Compound; Case; Method; Remark; Result
In2O3(111) (bixbyite, clean surface); "surface In atom (bonded to 5 O, and to Cl of the adsorbate; 0.8 Å below the adsorbate-free surface's top heavy atom; one of 2 alike) beside reacted SiHCl3 (split into Cl2HSi (on O) and Cl (on In)), at a coverage of 0.56/nm²"; PBEsol ΔSCF on r2SCAN+rVV10 geometries; "its lab check passed, but had no case like this; its calibration, in a metal, may not carry over; other products may be lower"; core-level In 3d5/2 binding energy (from the vacuum level of the adsorbate-free surface, calibrated to one measured line) 449.29 eV
bare InP (110) substrate; "surface In atom (bonded to 3 P, and to N of the adsorbate; 0.4 Å below the adsorbate-free surface's top heavy atom; one of 2 alike) beside intact adsorbed Hf(NMe2)4, at a coverage of 0.68/nm²"; PBEsol ΔSCF on r2SCAN+rVV10 geometries; "its lab check passed, but had no case like this; its calibration, in a metal, may not carry over"; core-level In 3d5/2 binding energy (from the vacuum level of the adsorbate-free surface, calibrated to one measured line) 449.04 eV
Ir(111) with one fcc-bound O atom per four top-layer Ir atoms (2×2 periodicity); In atom (bonded to 3 Cl, and to 3 Ir of the surface) of intact adsorbed InCl3, at a coverage of 0.98/nm²; r2SCAN ΔSCF on r2SCAN+rVV10 geometries; "its lab check passed, but had no case like this; partly dissociated, with a bond stretched by over 18%; its calibration, in a metal, may not carry over"; core-level In 3d5/2 binding energy (from the Fermi level, calibrated to one measured line) 444.16 eV